Calculated properties

Crystal  Space group  Functional  Bulk elastic modulus [GPa]
Y2CuAu3Al4  P-4m2  DFT (r2SCAN)  111
C15 Ir2Th  -  DFT (r2SCAN)  217
SnRuLa  C2/m, no. 12  DFT (r2SCAN)  76
ZrY2P3  I4/mmm, no. 139  DFT (r2SCAN)  105
NaAlAsO4F  C2/c, no. 15  DFT (r2SCAN)  106
Ru2Ta3  P4/mmm, no. 123  DFT (r2SCAN)  251
Au2SrP4  Fddd, no. 70  DFT (r2SCAN)  48
C8H10CdClN5O2S2  P2_1, no. 4  r2SCAN+rVV10  20
Sn3Ir2Hf3  P-62m, no. 189  DFT (r2SCAN)  148
RbVO2(IO3)2  P-1  DFT (r2SCAN)  25
Al2La6C  Fm-3m, no. 225  DFT (r2SCAN)  40
Zn9Ag2Sc  R-3m, no. 166  DFT (r2SCAN)  96
ZnFr2S2  Ibam, no. 72  r2SCAN+rVV10  25
Cu2AgSiS4  I-42m, no. 121  DFT (r2SCAN)  79
Au7Ag2  P-62m, no. 189  DFT (r2SCAN)  138
Ga9Ru5La2  I4/mmm, no. 139  DFT (r2SCAN)  140
FeCoGa2  P4/mmm  DFT (r2SCAN)  161
Ca8Ag2Au  C2/m  DFT (r2SCAN)  24
FeTiP  P-62m, no. 189  DFT (r2SCAN)  185
Sc7Ge2Te2  Imm2, no. 44  DFT (r2SCAN)  78
C14H12B2O4  P21/c  r2SCAN+rVV10  24
Cu4Ca2SbAs3  P-4m2, no. 115  DFT (r2SCAN)  83
tetragonal KBH4  -  DFT (r2SCAN)  16
K2CoSe2  Ibam  r2SCAN+rVV10  27